DFT results

Calculations on S_O in ordered Hf0.5Zr0.5O2 [Pc] (at an O site coordinated by 2 Hf and 2 Zr (mean distance 2.19 Å), magnetic moment 1 μB in charge state +5 and 0 μB in charge state +4, metastable configuration in charge state +4) with HSE06 hybrid DFT (remark: it has rearranged away from the named sites; one charge is never the lowest (negative U); an unsure charge correction; one vibration describes it poorly; a lower structure may be missing; the host also self-traps holes; such barriers missed their lab check, and real ones can be far lower) yield a classical activation energy for hole capture at charge +4, from the CC diagram of 0.12 eV and a Marcus-theory energy barrier to hole capture, initial charge +4 of 0.10 eV. Calculations on N on O's site next to a vacancy of In in bixbyite In2O3 [Ia-3] (on the In site with 6 O neighbours at a mean 2.19 Å, net spin 0 μB at charge +2 and 1 μB at charge +1) with r2SCAN meta-GGA (remark: it has rearranged away from the named sites; one charge is never the lowest (negative U); the host also self-traps holes; such barriers missed their lab check, and real ones can be far lower) yield a classical activation energy for hole capture at charge +1, from the CC diagram of 0.01 eV. Calculations on Tc on Al's site in alpha-Al2O3 [R-3c] (net spin 3 μB at charge +1 and 2 μB at charge 0) with HSE06 hybrid DFT (remark: from an extrapolated curve; such barriers missed their lab check, and real ones can be far lower) yield a classical barrier for electron capture at charge state +1 (configuration-coordinate diagram) of 2.36 eV. Calculations on a V_O-V_Hf pair in m-hafnia (at the O site with 3 Hf neighbors (average distance 2.08 Å), spin moment 1 μB in the +1 charge state and 0 μB in the 0 charge state) with HSE06 hybrid DFT (remark: the carrier changes its orbital on the way; the host also self-traps holes; from an extrapolated curve; such barriers missed their lab check, and real ones can be far lower) yield a classical activation energy for hole capture at charge 0, from the CC diagram of 0.00 eV. Calculations on a H_i-N_As pair in zinc-blende gallium(III) arsenide [F-43m] (N↑ − N↓ equivalent to 1 μB at q = 0 and 0 μB at q = -1, higher-lying local minimum at q = 0) with r2SCAN meta-GGA (remark: one vibration describes it poorly; the carrier changes its orbital on the way; such barriers missed their lab check, and real ones can be far lower) yield a classical barrier for electron capture at charge state 0 (configuration-coordinate diagram) of 0.27 eV. Calculations on a Zn_Ga-Sn_Ga pair in monoclinic IGZO (InGaZnO4) [P2/m] (ordered cation arrangement, net magnetization 1 μB (q = +1), 0 μB (q = 0)) with HISS (remark: such barriers missed their lab check, and real ones can be far lower) yield a classical barrier for electron capture at charge state +1 (configuration-coordinate diagram) of 0.69 eV. With HISS, we obtain for a V_Si-S_C pair in 4H-silicon carbide (at the h site of C and the k site of Si, spin moment 1 μB in charge state -1 and 0 μB in charge state -2) (remark: such barriers missed their lab check, and real ones can be far lower) a classical barrier for electron capture at charge state -1 (configuration-coordinate diagram) of 0.18 eV, an electron capture barrier from Marcus theory (initial charge state -1) of 0.18 eV and a Marcus-theory energy barrier to hole capture, initial charge -2 of 2.50 eV. Calculations on B_i in cubic boron nitride (BN) [F-43m] (total magnetic moment 1 μB for q = 0 and 0 μB for q = -1) with r2SCAN meta-GGA (remark: such barriers missed their lab check, and real ones can be far lower) yield a classical barrier for electron capture at charge state 0 (configuration-coordinate diagram) of 0.17 eV and an electron capture barrier from Marcus theory (initial charge state 0) of 0.16 eV. With HISS, we obtain for a H_i-V_N pair in β-silicon nitride (at the N site with 3 Si neighbors (average distance 1.74 Å), spin moment 0 μB in the -2 charge state and 1 μB in the -3 charge state) (remark: such barriers missed their lab check, and real ones can be far lower) a classical barrier for electron capture at charge state -2 (configuration-coordinate diagram) of 0.15 eV and an electron capture barrier from Marcus theory (initial charge state -2) of 0.15 eV. Calculations on Tc_Si in diamond cubic silicon [Fd-3m] (total magnetic moment 1 μB for q = 0 and 0 μB for q = -1) with r2SCAN meta-GGA (remark: such barriers missed their lab check, and real ones can be far lower) yield a classical barrier for electron capture at charge state 0 (configuration-coordinate diagram) of 1.13 eV, an electron capture barrier from Marcus theory (initial charge state 0) of 1.23 eV, a classical activation energy for hole capture at charge -1, from the CC diagram of 0.11 eV and a Marcus-theory energy barrier to hole capture, initial charge -1 of 0.09 eV. With HISS, we obtain for F_O in alpha-quartz germania (total magnetic moment 0 μB for q = +1 and 1 μB for q = 0) (remark: one charge is never the lowest (negative U); one vibration describes it poorly; such barriers missed their lab check, and real ones can be far lower) a classical activation energy for hole capture at charge 0, from the CC diagram of 1.73 eV. With DD-r2SCAN, we obtain for Ge on Ga's site next to a vacancy of Ga in wurtzite GaN [P63mc] (net spin 1 μB at charge -1 and 0 μB at charge -2) (remark: such barriers missed their lab check, and real ones can be far lower) a classical barrier for electron capture at charge state -1 (configuration-coordinate diagram) of 0.23 eV, an electron capture barrier from Marcus theory (initial charge state -1) of 0.29 eV and a Marcus-theory energy barrier to hole capture, initial charge -2 of 0.90 eV. Calculations on Re_Ga in zinc-blende gallium(III) phosphide (total magnetic moment 0 μB for q = 0 and 1 μB for q = -1) with HSE06 hybrid DFT (remark: from an extrapolated curve; such barriers missed their lab check, and real ones can be far lower) yield a classical barrier for electron capture at charge state 0 (configuration-coordinate diagram) of 0.15 eV. Calculations on C on O's site next to interstitial H in β-Ga2O3 [C2/m] (on the O site with 3 Ga neighbours at a mean 1.91 Å, net spin 0 μB at charge +3 and 1 μB at charge +2, in a metastable form at charge +3) with DD-r2SCAN (remark: it has rearranged away from the named sites; one charge is never the lowest (negative U); the host also self-traps holes; such barriers missed their lab check, and real ones can be far lower) yield a classical activation energy for hole capture at charge +2, from the CC diagram of 0.12 eV and a Marcus-theory energy barrier to hole capture, initial charge +2 of 0.12 eV. Calculations on V_Y in cubic yttria [Ia-3] (at the Y site with 6 O neighbors (average distance 2.28 Å), spin moment 1 μB in the -2 charge state and 0 μB in the -3 charge state) with HSE06 hybrid DFT (remark: one charge is never the lowest (negative U); the carrier changes its orbital on the way; such barriers missed their lab check, and real ones can be far lower) yield a classical barrier for electron capture at charge state -2 (configuration-coordinate diagram) of 1.43 eV and an electron capture barrier from Marcus theory (initial charge state -2) of 1.85 eV. With HISS, we obtain for a V_Zn-Ga_Zn pair in wurtzite zinc(II) oxide [P63mc] (total magnetic moment 1 μB for q = 0 and 0 μB for q = -1) (remark: from an extrapolated curve; such barriers missed their lab check, and real ones can be far lower) a classical activation energy for hole capture at charge -1, from the CC diagram of 0.06 eV. Calculations on N on Ge's site next to Sn on Ge's site in diamond-cubic Ge [Fd-3m] (net spin 1 μB at charge 0 and 0 μB at charge -1) with r2SCAN meta-GGA (remark: one vibration describes it poorly; from an extrapolated curve; such barriers missed their lab check, and real ones can be far lower) yield a classical activation energy for hole capture at charge -1, from the CC diagram of 0.03 eV. With r2SCAN meta-GGA, we obtain for a V_Ge-P_Si pair in zinc-blende Si0.5Ge0.5 (alloy with ordered site occupancy, spin-only moment 1 μ_B at charge state 0, 0 μ_B at charge state -1) (remark: the same atoms are lower as another defect; the carrier changes its orbital on the way; from an extrapolated curve; such barriers missed their lab check, and real ones can be far lower) a classical barrier for electron capture at charge state 0 (configuration-coordinate diagram) of 1.90 eV, an electron capture barrier from Marcus theory (initial charge state 0) of 0.05 eV, a classical activation energy for hole capture at charge -1, from the CC diagram of 0.00 eV and a Marcus-theory energy barrier to hole capture, initial charge -1 of 0.00 eV. With HISS, we obtain for Tc_Ti in tetragonal STO (total magnetic moment 2 μB for q = +1 and 3 μB for q = 0) (remark: depends on the cell's size; may include a distortion of the host itself; such barriers missed their lab check, and real ones can be far lower) a classical barrier for electron capture at charge state +1 (configuration-coordinate diagram) of 0.31 eV, an electron capture barrier from Marcus theory (initial charge state +1) of 0.32 eV and a Marcus-theory energy barrier to hole capture, initial charge 0 of 0.13 eV. With HSE06 hybrid DFT, we obtain for N_O in rhombohedral perovskite LAO (total magnetic moment 1 μB for q = +4 and 0 μB for q = +3) (remark: it has rearranged away from the named sites; such barriers missed their lab check, and real ones can be far lower) a classical barrier for electron capture at charge state +4 (configuration-coordinate diagram) of 2.05 eV and a classical activation energy for hole capture at charge +3, from the CC diagram of 0.15 eV. Calculations on C_O in hexagonal lanthana (total magnetic moment 1 μB for q = -1 and 0 μB for q = -2) with r2SCAN meta-GGA (remark: such barriers missed their lab check, and real ones can be far lower) yield a classical barrier for electron capture at charge state -1 (configuration-coordinate diagram) of 0.14 eV and an electron capture barrier from Marcus theory (initial charge state -1) of 0.13 eV. With HISS, we obtain for a V_Al-C_N pair in wurtzite aluminum nitride [P63mc] (total magnetic moment 1 μB for q = -1 and 0 μB for q = -2) (remark: one charge is never the lowest (negative U); from an extrapolated curve; such barriers missed their lab check, and real ones can be far lower) a classical activation energy for hole capture at charge -2, from the CC diagram of 1.55 eV. With HSE06 hybrid DFT, we obtain for As on Zr's site in monoclinic ZrO2 [P21/c] (net spin 0 μB at charge +1 and 1 μB at charge 0) (remark: one charge is never the lowest (negative U); one vibration describes it poorly; the host also self-traps holes; such barriers missed their lab check, and real ones can be far lower) a classical activation energy for hole capture at charge 0, from the CC diagram of 0.24 eV and a Marcus-theory energy barrier to hole capture, initial charge 0 of 0.08 eV. Calculations on Re on In's site in zinc-blende InP [F-43m] (net spin 1 μB at charge +1 and 0 μB at charge 0) with HSE06 hybrid DFT (remark: such barriers missed their lab check, and real ones can be far lower) yield a classical barrier for electron capture at charge state +1 (configuration-coordinate diagram) of 1.07 eV, an electron capture barrier from Marcus theory (initial charge state +1) of 1.20 eV and a Marcus-theory energy barrier to hole capture, initial charge 0 of 0.54 eV. Calculations on Si on Hf's site in HfSiO4 [I41/amd] (net spin 1 μB at charge -1 and 0 μB at charge -2) with r2SCAN meta-GGA (remark: such barriers missed their lab check, and real ones can be far lower) yield a classical barrier for electron capture at charge state -1 (configuration-coordinate diagram) of 0.00 eV, an electron capture barrier from Marcus theory (initial charge state -1) of 0.01 eV and a Marcus-theory energy barrier to hole capture, initial charge -2 of 1.88 eV. Calculations on a V_Si-P_Si pair in alpha-quartz silicon dioxide [P3221] (total magnetic moment 0 μB for q = -1 and 1 μB for q = -2) with DD-r2SCAN (remark: a lower electronic state was found; one charge is never the lowest (negative U); one vibration describes it poorly; such barriers missed their lab check, and real ones can be far lower) yield a classical barrier for electron capture at charge state -1 (configuration-coordinate diagram) of 0.08 eV and an electron capture barrier from Marcus theory (initial charge state -1) of 0.07 eV. With HSE06 hybrid DFT, we obtain for Os_Ti in rutile titania (total magnetic moment 1 μB for q = +3 and 2 μB for q = +2) (remark: depends on the cell's size; the host also self-traps holes; such barriers missed their lab check, and real ones can be far lower) a classical activation energy for hole capture at charge +2, from the CC diagram of 0.05 eV and a Marcus-theory energy barrier to hole capture, initial charge +2 of 0.06 eV. Calculations on Ti on Ga's site in zinc-blende GaSb [F-43m] (net spin 1 μB at charge 0 and 2 μB at charge -1) with r2SCAN meta-GGA (remark: such barriers missed their lab check, and real ones can be far lower) yield a classical barrier for electron capture at charge state 0 (configuration-coordinate diagram) of 0.00 eV, an electron capture barrier from Marcus theory (initial charge state 0) of 0.00 eV and a Marcus-theory energy barrier to hole capture, initial charge -1 of 0.70 eV.